r2SCAN run on an O vacancy with added H near the interface of amorphous Al2O3 on amorphous InGaZn4O7, 1.9 Å into the amorphous Al2O3 from interface 1 (remark: one site in one model; a lower structure may be missing; the passivant doesn't stay bonded at the defect; not checked against measurements) finished: H binding energy with EF at the valence band edge of a-InGaZn₄O₇ (free-atom reference, positive = bound) = 4.02 eV, energy required to remove the H atom to a free atom, with the Fermi level at midgap of amorphous InGaZn₄O₇ = 3.36 eV, binding energy of H relative to a free H atom (positive if bound), Fermi level at the CBM of amorphous InGaZn₄O₇ = 2.70 eV
optB86b-vdW on r²SCAN geometries run on titanium carbide (TiC) (Fm3̄m), vacancy-assisted Cu migration, substitutional on the Ti site, paired with V_Ti (remark: not checked against measurements; a lower path may be missing; activation energies built on it missed their lab check) finished: energy barrier for migration parallel to [111] = 4.06 eV, upper limit on the migration energy for diffusion in all three dimensions = 4.06 eV, maximum saddle-point energy of the dopant-moving jumps, with the lowest dopant–vacancy pair as zero = 2.42 eV
ωB97M-V//ωB97X-D3(BJ) run on gas-phase dissociation ZrCl2(NEtMe)⁻ → ZrCl2⁻ + NEtMe (remark: not checked against measurements) finished: dissociation energy (T = 0 K) = 3.34 eV
RPBE//r²SCAN+rVV10 run on α-cristobalite SiO₂(101) surface with a single-silanol density of 4.9 nm⁻², reaction O-H* + AlEt3 → O-AlEt2* + C2H6 (first ligand exchange), 1.63 nm² slab cell (remark: not checked against measurements) finished: adsorption energy before reaction (negative if bound) = -0.01 eV, reaction energy after desorption of the gaseous product, relative to the separated reactants = -1.53 eV, energy of reaction from isolated reactants to isolated products, at the best site identified = -1.91 eV, reaction energy ΔE, separated reactants → adsorbed products (before desorption) = -1.38 eV, energy cost of desorbing the gaseous product from the surface = -0.15 eV
HISS + transition-state theory with r²SCAN prefactors run on O-site vacancy in amorphous quaternary In–Ga–Zn–O, In:Ga:Zn = 2:1:3, averaged across samples (remark: a learned potential made the glass; not checked against measurements) finished: log10 D (cm²/s) at 100 °C, EF at the CBM, with trapping in charge state 0 = -22.4, log10 D (cm²/s) at 200 °C, EF at the CBM, with trapping in charge state 0 = -18.0, log10 D (cm²/s) at 300 °C, EF at the CBM, with trapping in charge state 0 = -15.1, log10 D (cm²/s) at 400 °C, EF at the CBM, with trapping in charge state 0 = -13.0
r²SCAN-D4/SMD//B3LYP-D4 run on the aqueous cleavage of the Si-Cl bond of SiH(SiH3)2-Cl (a cluster model of silicon after a halogen's etch) by HF, 3 further explicit waters, etchant at 1 mol/L, associative path (remark: this method missed its lab check) finished: G_rel of the reactant complex (RC) at 25 °C, with the infinitely separated reactants set to zero = 28.5 kJ mol⁻¹, ΔG(separated reactants → TS1) for Si-F formation with 2 H transfers at 25 °C = 32.3 kJ mol⁻¹, Gibbs energy of the addition intermediate at 25 °C measured from the isolated reactants = 3.2 kJ mol⁻¹, Gibbs free energy change from the separated reactants to the product complex at 25 °C = -9.1 kJ mol⁻¹
B2GP-PLYP-D3(BJ)//ωB97X-D3(BJ) run on gaseous NiF(dmap), name: (1-dimethylamino-2-propoxo)fluoronickel (remark: not checked against measurements; an electronic state is unsure) finished: first vertical ionization energy = 9.37 eV
r²SCAN+rVV10 run on bare AlN (101̄0) substrate, C atom (in C3H9Si; bonded to 3 H and Si; one of 2 alike) of reacted SiMe3Cl (split into C3H9Si (on Al and N) and Cl (on Al)), adsorbate coverage of 1.08 per nm² (remark: other products may be lower) finished: C–H bond length = 1.09 Å, C–Si bond length = 1.87 Å, height along the surface normal, measured from the adsorbate-free slab's topmost heavy atom = 2.8 Å